Calculated properties

crystal & symmetry & case & method & remark & specific surface energy [J/m2] \\
\hline
Ba2PdI2(0001) slab & P-3m1, no. 164 & - & r2SCAN+rVV10 & - & 0.1 \\
NiTlBi2(102) slab & Pnma, no. 62 & without spin polarization & r²SCAN & - & 0.2 \\
CuInTiS3(041) slab & Cmcm, no. 63 & - & r2SCAN+rVV10 & - & 0.5 \\
WGeSi(001) slab & P4/nmm, no. 129 & - & r²SCAN & - & 1.7 \\
MoO3 & R3c & (11-23) surface & r²SCAN & may be polar & 0.8 \\
Bi3SnO7 & C2221 & (011) surface & r2SCAN+rVV10 & - & 0.7 \\
SrIr2As2(001) slab & I4/mmm, no. 139 & - & r²SCAN & - & 0.6 \\
ThTe4 & P4/nbm & (001) surface & r2SCAN+rVV10 & - & 0.1 \\
B3AsP2(010) slab & Cmc21, no. 36 & - & r²SCAN & - & 1.5 \\
Cs2ThCl4F2(201) slab & C2/m, no. 12 & - & r2SCAN+rVV10 & - & 0.2 \\
AgCd2AlS4 & Pmn21 & (230) surface & r2SCAN+rVV10 & perhaps lowered by a distortion & 0.6 \\
Cu2Ti8Se16I(0001) slab & R3m, no. 160 & - & r2SCAN+rVV10 & - & 0.1 \\
LaSF & P4/nmm & (111) surface & r²SCAN & - & 0.7 \\
LiZr2N3 & Immm & (010) surface & r²SCAN & - & 1.2 \\
ErCuZn2O4(11-20) slab & P-3m1, no. 164 & - & r²SCAN & - & 1.1 \\
KLaTa2O7(110) slab & P4122, no. 91 & - & GGA-PBEsol & - & 1.0 \\
Mg2Zr3N5(010) slab & C2/m, no. 12 & - & r²SCAN & - & 1.4 \\
KTl3Cl4(111) slab & Im-3m, no. 229 & - & r2SCAN+rVV10 & - & 0.3 \\
Tb2CdS4(111) slab & Fd-3m, no. 227 & - & r²SCAN & - & 0.8 \\
Sc2HfGe7Te12 & C2/m & (13-3) surface & r2SCAN+rVV10 & - & 0.5 \\
InAlCl4(10-2) slab & P21/c, no. 14 & - & r²SCAN & perhaps lowered by a distortion & 0.1 \\
OsBeSi(100) slab & Fdd2, no. 43 & - & r²SCAN & - & 2.5 \\
Cs2PbTe2 & P-1 & (02-1) surface & r²SCAN & - & 0.1 \\
Sc8Ag4Ga3Sn & Pm-3m & (110) surface & GGA-PBEsol & - & 1.3 \\